DFT results

- β-Si3N4, Hf substitutional on Si (HfSi), net spin 1 μB at charge -1 and 0 μB at charge -2: HISS (remark: such values missed their lab check) reorganization energy in charge state -1, from the optimized geometry of charge state -2 1.73 eV, Huang–Rhys factor S for relaxation in charge state -1 from the geometry of charge state -2 34, ħω_eff, charge state q = -1, along the -1/-2 configuration coordinate 48 meV, reorganization energy in charge state -2, from the optimized geometry of charge state -1 1.33 eV, Huang–Rhys factor S for relaxation in charge state -2 from the geometry of charge state -1 23, ħω_eff, charge state q = -2, along the -1/-2 configuration coordinate 53 meV